reaction Ir(hfac)(CO)2* + O* → Ir(hfac)(CO)* + CO2* on Ir(100), hfac: hexafluoroacetylacetonate / r2SCAN+rVV10//rev-vdW-DF2 (remark: this method puts whole depositions too far uphill; a bond is so stretched that an adsorbate may be little more than its pieces) / reaction energy with each species adsorbed separately: -0.15 eV
the reaction N2O* → NO* + N* on Rh(111) precovered with 9.9 O per nm², 1.01 nm² cell / rev-vdW-DF2 (remark: not checked against measurements; the layer rearranges into a higher form than its reference, and a lower one may exist; the search may have missed a lower arrangement of the layer) / reaction energy with each species adsorbed separately: 0.29 eV